With harmonic transition-state theory on rev-vdW-DF2, we obtain for Mo(321): SiHOC(CH₃)(CHC(CH₃)(O))* -> SiOC(CH₃)(CHC(CH₃)(O))* + H* (remark: this method missed its lab check on barriers) a log10(k_1/s⁻¹), forward step, T = 200 °C of 13.0, a log10(k_1/s⁻¹), forward step, T = 300 °C of 13.1, a log10(k_1/s⁻¹), forward step, T = 400 °C of 13.1 and a log10(k_rev/s⁻¹) at 300 °C, per site at unit coverages of 7.5. With harmonic transition-state theory on r2SCAN+rVV10//rev-vdW-DF2, we obtain for SiFI₂* → SiI₂* + F* on the Si-terminated C54-TiSi₂(111) surface (remark: the same calculation in rev-vdW-DF2 missed its lab check on barriers) a log10(k_1/s⁻¹), forward step, T = 200 °C of 6.5, a log10(k_1/s⁻¹), forward step, T = 300 °C of 7.6, a log10(k_1/s⁻¹), forward step, T = 400 °C of 8.3 and a log10(k_rev/s⁻¹) at 300 °C, per site at unit coverages of 9.9. With harmonic transition-state theory on RPBE//rev-vdW-DF2, we obtain for the reaction CH2N* → HCN* + H* on Ru(10-11) a log10(k_1/s⁻¹), forward step, T = 200 °C of 8.8, a log10(k_1/s⁻¹), forward step, T = 300 °C of 9.5, a log10(k_1/s⁻¹), forward step, T = 400 °C of 10.1 and a log10(k_rev/s⁻¹) at 300 °C, per site at unit coverages of 6.9. Calculations on the dissociation step *CHC → *CH + *C on the (110) facet of W with harmonic transition-state theory on r2SCAN+rVV10//rev-vdW-DF2 (remark: the same calculation in rev-vdW-DF2 missed its lab check on barriers) yield a log10(k_1/s⁻¹), forward step, T = 200 °C of -0.7, a log10(k_1/s⁻¹), forward step, T = 300 °C of 1.8, a log10(k_1/s⁻¹), forward step, T = 400 °C of 3.5 and a log10(k_rev/s⁻¹) at 300 °C, per site at unit coverages of -0.8. With harmonic transition-state theory on optB88-vdW//rev-vdW-DF2, we obtain for the reaction Ni(tmeda)Cl2* → NiCl2* + tmeda* on Ni/Si-terminated NiSi(111) (tmeda: tetramethylethylenediamine) (remark: the same calculation in rev-vdW-DF2 missed its lab check on barriers; the path may rise further; it probably has a faster way to split; only an estimate, as no saddle converged) a log10(k_1/s⁻¹), forward step, T = 200 °C of 8.5, a log10(k_1/s⁻¹), forward step, T = 300 °C of 9.1, a log10(k_1/s⁻¹), forward step, T = 400 °C of 9.6, a log10(k_rev/s⁻¹) at 300 °C, per site at unit coverages of -2.1 and a reactive sticking coefficient at 300 °C (log10) of 0.0. Calculations on W(CH₃)₆_ads → W(CH₂)(CH₃)₅_ads + H_ads on silicon-terminated tetragonal WSi₂(112) with harmonic transition-state theory on r2SCAN+rVV10//rev-vdW-DF2 (remark: the same calculation in rev-vdW-DF2 missed its lab check on barriers; only an estimate, as no saddle converged) yield a log10(k_1/s⁻¹), forward step, T = 200 °C of 6.5, a log10(k_1/s⁻¹), forward step, T = 300 °C of 7.4, a log10(k_1/s⁻¹), forward step, T = 400 °C of 8.0, a log10(k_rev/s⁻¹) at 300 °C, per site at unit coverages of -3.6 and a reactive sticking coefficient at 300 °C (log10) of -4.3. Calculations on the reaction cyclo[CH(SiCl2)CHCHCHCH]* → cyclo[CH(SiCl)CHCHCHCH]* + Cl* on Si-terminated hexagonal MoSi2(10-11) with harmonic transition-state theory on RPBE//rev-vdW-DF2 yield a log10(k_1/s⁻¹), forward step, T = 200 °C of 10.8, a log10(k_1/s⁻¹), forward step, T = 300 °C of 11.1, a log10(k_1/s⁻¹), forward step, T = 400 °C of 11.4 and a log10(k_rev/s⁻¹) at 300 °C, per site at unit coverages of 8.4. With harmonic transition-state theory on rev-vdW-DF2, we obtain for the dissociation of adsorbed cyclo[CH(O)CHCHCHCHCH] into adsorbed C₆H₆ and O on the Rh(211) surface (remark: this method missed its lab check on barriers) a log10(k_1/s⁻¹), forward step, T = 200 °C of 6.7, a log10(k_1/s⁻¹), forward step, T = 300 °C of 7.8, a log10(k_1/s⁻¹), forward step, T = 400 °C of 8.7 and a log10(k_rev/s⁻¹) at 300 °C, per site at unit coverages of -2.8.